{"formula": "Zr2FeRh", "sg": "P4/mmm", "xc": "r2SCAN", "small-sphere absorption in water over the 400–700 nm range [μm²/μm³]": 14, "small-sphere absorption in water over the 700–1350 nm range [μm²/μm³]": 5.4}
{"formula": "Ru3RhAl4", "sg": "I4/mmm", "xc": "r2SCAN", "small-sphere absorption in water over the 400–700 nm range [μm²/μm³]": 22, "small-sphere absorption in water over the 700–1350 nm range [μm²/μm³]": 8.4}
{"formula": "Bi3Ca5O", "sg": "I4/mcm", "xc": "r2SCAN+rVV10", "small-sphere absorption in water over the 400–700 nm range [μm²/μm³]": 7.3, "small-sphere absorption in water over the 700–1350 nm range [μm²/μm³]": 3.4}
{"formula": "RhCeAsN", "sg": "P4/nmm", "xc": "r2SCAN", "small-sphere absorption in water over the 400–700 nm range [μm²/μm³]": 14, "small-sphere absorption in water over the 700–1350 nm range [μm²/μm³]": 4.5}
{"formula": "Al8Ni4La", "sg": "I4/mmm", "xc": "r2SCAN", "small-sphere absorption in water over the 400–700 nm range [μm²/μm³]": 13, "small-sphere absorption in water over the 700–1350 nm range [μm²/μm³]": 5.6}
{"formula": "In3Ag2Sr2", "sg": "C2/m", "xc": "r2SCAN", "small-sphere absorption in water over the 400–700 nm range [μm²/μm³]": 21, "small-sphere absorption in water over the 700–1350 nm range [μm²/μm³]": 4.6}
{"formula": "ZrTeSe", "sg": "P3m1", "xc": "r2SCAN+rVV10", "small-sphere absorption in water over the 400–700 nm range [μm²/μm³]": 18, "small-sphere absorption in water over the 700–1350 nm range [μm²/μm³]": 2.6}
{"formula": "Au2AgMg", "sg": "Pmmn", "xc": "r2SCAN", "small-sphere absorption in water over the 400–700 nm range [μm²/μm³]": 24, "small-sphere absorption in water over the 700–1350 nm range [μm²/μm³]": 1.6}